Calculated properties

Task: estimate the r2SCAN+D4 result for (C2H7N)(C2N2S4) (P1).
Answer: atomic volume 14.6 Å^3/atom